DFT results

According to PBEsol on HSE06 geometries, Ge on N's site in beta-Si3N4 (P63/m) (charge -2, spin 1/2, on the N site with 3 Si at a mean 1.74 Å, about Cs symmetry, nucleus: Si with 3 N at 1.77 to 1.83 Å and 1 Ge at 2.19 Å, with the most spin) (remark: this charge is never the stable one; the isotropic part lacks core polarization) has an A_iso(²⁹Si) of -355 MHz and a silicon-29 dipolar hyperfine coupling constant (A∥ − A_iso)/2 of -25.9 MHz.

At the DD-PBE0 on HSE06 geometries level, a pair made of substitutional Ge and a C interstitial defect (Ge_Si–C_i) in c-Si (charge -1, spin 1/2, about Cs symmetry, nucleus: Si with 1 C at 1.80 Å and 3 Si at 2.32 to 2.44 Å, 2.72 Å from the atom with the most spin) (remark: the isotropic part lacks core polarization) shows an A_iso(²⁹Si) of -46.2 MHz and a silicon-29 dipolar hyperfine coupling constant (A∥ − A_iso)/2 of -0.60 MHz.

At the r²SCAN on HSE06 geometries level, a pair made of P replacing Si and the O self-interstitial (P_Si–O_i) in α-quartz SiO2 (charge 0, spin 1/2, about C2 symmetry, nucleus: Si with 4 O at 1.61 to 1.62 Å, 3.2 Å from the atom with the most spin, mean of 2 alike) (remark: the isotropic part lacks core polarization) shows an A_iso(²⁹Si) of 5.44 MHz and a silicon-29 dipolar hyperfine coupling constant (A∥ − A_iso)/2 of -0.47 MHz.

At the PBEsol on HSE06 geometries level, a Ti interstitial defect (Ti_i) in 4H-SiC (P63mc) (4H polytype, charge 0, spin 1, about Cs symmetry, nucleus: Si with 4 C at 1.79 to 1.99 Å and 1 Ti at 2.22 Å, 2.22 Å from the atom with the most spin, mean of 2 alike) (remark: the ground state is unsure; the isotropic part lacks core polarization) shows an A_iso(²⁹Si) of -11.6 MHz and a silicon-29 dipolar hyperfine coupling constant (A∥ − A_iso)/2 of -2.11 MHz.

According to r²SCAN on HSE06 geometries, F on O's site next to a vacancy of N in Si2N2O (Cmc21) (charge -1, spin 1/2, about C1 symmetry, nucleus: Si with 3 N at 1.75 to 1.77 Å and 1 Si at 2.51 Å, 2.51 Å from the atom with the most spin) (remark: the isotropic part lacks core polarization) has an A_iso(²⁹Si) of -524 MHz and a silicon-29 dipolar hyperfine coupling constant (A∥ − A_iso)/2 of -21.9 MHz.